DFT results

At the BEEF-vdW level, tetragonal La₂NiAg in P4/mmm, tetragonal shows an E_f of -0.29 eV per atom.

According to r2SCAN meta-GGA, BaZrWO6 in P312 has a calculated energy gap of 3.83 eV.

According to DFT-LDA, orthorhombic Cr₅Pb in Cmmm, orthorhombic (cell parameters taken from V₅Pb) (remark: doubtful) has a density of electronic states g(E) within roughly 0.2 eV on either side of the Fermi level of 0.940 states/eV per atom, a spin polarization near the Fermi level of -46.93 % and a largest on-site spin moment of 1.586 μB.

At the PET-OMat-S (machine-learned potential) level, rhombohedral KNbO3 in R3m shows a directionally averaged lattice thermal conductivity κL at room temperature of 7.759 W/(m K), a basal-plane (⊥ c) lattice thermal conductivity at room temperature of 7.768 W/(m K), a lattice thermal conductivity in the c direction at room temperature of 7.740 W/(m K) and a mean phonon thermal conductivity κph at room temperature, excluding phonon-isotope scattering of 7.796 W/(m K). Experiment gives KNbO3 (orthorhombic, Amm2) a thermal conductivity of 4 W/(m K).